PBEsol gives Cs<sub>4</sub>RbAuO<sub>2</sub>S (space group P4/mmm) a K<sub>0</sub> of 23 GPa.

r2SCAN predicts that Bi4P3Se (space group Pm) has a K<sub>0</sub> of 44 GPa.

PBEsol gives Ba2HfS4 (space group Pbam) a K<sub>0</sub> of 51 GPa.

r2SCAN predicts that YFeC<sub>2</sub> (space group P4/nmm) (remark: doubtful) has a K<sub>0</sub> of 139 GPa.

r2SCAN predicts that Cu<sub>2</sub>GeS<sub>2</sub>Te (space group Imm2) has a K<sub>0</sub> of 71 GPa.

SG4 predicts that ordered MgBe<sub>2</sub>Se<sub>1.5</sub>Te<sub>1.5</sub> (space group P3m1) has a K<sub>0</sub> of 56 GPa.

PET-MAD-S 1.6 (machine-learned potential) predicts that Sb<sub>3</sub>AsS<sub>3</sub> (space group P2<sub>1</sub>/m) has a K<sub>0</sub> of 19 GPa.

HSE06 predicts that CaLaGaGe (space group Amm2) (on the lattice of CaLaGaSi) has a K<sub>0</sub> of 59 GPa.

PBEsol gives Co4Pt5Zn (space group P4/mmm) a K<sub>0</sub> of 241 GPa.

PET-OMAD-S (machine-learned potential) gives ScGa<sub>3</sub>Al<sub>2</sub>N<sub>6</sub> (space group C222) a K<sub>0</sub> of 177 GPa.

PBEsol predicts that Ti2TaNbNi2Ga10 (space group I4/mmm) has a K<sub>0</sub> of 123 GPa.

r2SCAN gives PuNaCO5 (space group P63/mmc) a K<sub>0</sub> of 49 GPa.

SevenNet-0 (machine-learned potential) predicts that WTaSi<sub>4</sub>C<sub>6</sub> (space group P3m1) has a K<sub>0</sub> of 209 GPa.

r2SCAN predicts that Nb<sub>8</sub>Al (space group I4/mmm) has a K<sub>0</sub> of 169 GPa.

r2SCAN predicts that Pt<sub>5</sub>Al<sub>3</sub> (space group Pbam) has a K<sub>0</sub> of 221 GPa.

PET-OMat-S (machine-learned potential) predicts that Mn3Co4Pd (space group P-4m2) has a K<sub>0</sub> of 151 GPa.

LDA predicts that ordered AlSe<sub>0.5</sub>S<sub>0.5</sub> (space group P-6m2) has a K<sub>0</sub> of 34 GPa.

PBEsol gives Ta2FeIr3 (space group Cmmm) a K<sub>0</sub> of 317 GPa.

SevenNet-0 (machine-learned potential) gives CuGa2PSe2 (space group I-4m2) a K<sub>0</sub> of 67 GPa.

r2SCAN predicts that Mg<sub>3</sub>CdPbSeTe<sub>4</sub> (space group Cm) has a K<sub>0</sub> of 36 GPa.

AM05 predicts that Rb<sub>2</sub>NbCl<sub>6</sub> (space group Fm-3m) (cell parameters taken from Rb<sub>2</sub>NbBr<sub>6</sub>) has a K<sub>0</sub> of 4 GPa.

r2SCAN predicts that KAuTeSe<sub>2</sub> (space group C2/c) has a K<sub>0</sub> of 16 GPa.

LDA predicts that HfIr (space group P4/mmm) has a K<sub>0</sub> of 238 GPa.

MACE-MPA-0 (machine-learned potential) predicts that CaMgAg2Au3 (space group C2) has a K<sub>0</sub> of 74 GPa.

SevenNet-l3i5 (machine-learned potential) gives Fe<sub>5</sub>IrSi<sub>2</sub> (space group P-4m2) a K<sub>0</sub> of 275 GPa.

PBEsol predicts that TiSiO<sub>4</sub> (space group Pmmm) has a K<sub>0</sub> of 249 GPa.

PBEsol gives Li<sub>2</sub>CdIn (space group Fm-3m) a K<sub>0</sub> of 37 GPa.

HSE06 gives VCu<sub>7</sub> (space group Fm-3m) a K<sub>0</sub> of 119 GPa.

r2SCAN predicts that Pb<sub>3</sub>Sn<sub>2</sub>MgS<sub>6</sub> (space group C2/m) has a K<sub>0</sub> of 45 GPa.

r2SCAN gives BaSrPb (space group P4/nmm) a K<sub>0</sub> of 23 GPa.

PBEsol predicts that ordered Cd<sub>0.5</sub>Mg<sub>0.5</sub>Se<sub>0.25</sub>Te<sub>0.75</sub> (space group P3m1) has a K<sub>0</sub> of 40 GPa.

PBEsol predicts that AlCu<sub>5</sub> (space group P2/m) has a K<sub>0</sub> of 155 GPa.